Calculated properties

Interstitial O next to a vacancy of Sc in Al3Sc (Pm-3m) was studied in RPBE (remark: not checked against measurements), where its formation energy relative to that of O's most stable site (extreme Al-rich limit, where a native defect costs no energy) equals 0.00 eV, its formation energy relative to that of O's most stable site (extreme Sc-rich limit, where a native defect costs no energy) equals 2.00 eV and its formation energy relative to that of O's most stable site (chemical potentials midway between their two extremes) equals 0.89 eV.
Within r2SCAN, the O_i–Va_Al complex in Pd2Al3 (#164) (V_Al on the 1a site) (remark: not checked against measurements; a lower pair with a displaced host atom isn't counted; only metastable, as the same atoms are lower as a pair) is found to have a formation energy relative to that of O's most stable site (extreme Pd-rich limit, where a native defect costs no energy) of 2.19 eV, a formation energy relative to that of O's most stable site (extreme Al-rich limit, where a native defect costs no energy) of 3.52 eV and a formation energy relative to that of O's most stable site (chemical potentials midway between their two extremes) of 2.64 eV.